DFT results

| Formula | Case | Functional | Remark | Quadrupole coupling constant C_Q of ¹¹⁵In [MHz] |
|---|---|---|---|---|
| amorphous In-Zn oxide (In:Zn = 1:2) | In atom (bonded to 6 O; 2.98 Å from the defect) at interstitial H (charge -1; as H on metal; nearest metals Zn at 1.8 Å, In at 2.0 Å, Zn at 2.8 Å, Zn at 3.0 Å and In at 3.0 Å) | HSE06 on r2SCAN geometries | such values missed their lab check, which had only other elements; a learned potential made the glass; usually not the lowest form at this charge | -107 |